Formula	Symmetry	Method	Result
Hf2TiNbN4	P3m1	r2SCAN meta-GGA	density 10.58 g/cm³; mean distance to the nearest neighbour 2.203 Å; lattice constant a 3.052 Å; lattice constant c 10.78 Å; mean distance from the Ti site to its 6 nearest neighbours 2.185 Å
CaRuO$_{4}$	I4$_{1}$/a, tetragonal	HSE06 hybrid DFT	volume 13.1 Å³ per atom